DFT results

C5H6O2 (P212121)
functional: r2SCAN+rVV10
electron effective mass me* along the a direction: 1.8 m0
effective mass of electrons along the crystallographic c axis: 2.6 m0
electron effective mass along the b axis: 3.1 m0

SrLaMnN4 (P2_1/m)
functional: r2SCAN
electron effective mass along the b axis: 1.1 m0
electron mass 5° off the c-axis: 1.4 m0
me* (5° from a*): 5.8 m0

NH4B6PO10(OH)4·H2O (P-1)
functional: r2SCAN+rVV10
conduction-band effective mass at 25° from the a axis: 0.53 m0
electron mass 18° off the c-axis: 0.63 m0
electron mass 24° off the [1−10] direction: 0.67 m0

Cs2SeI2Br4 (I4/mmm)
functional: r2SCAN+rVV10
effective mass of electrons along the crystallographic c axis: 0.031 m0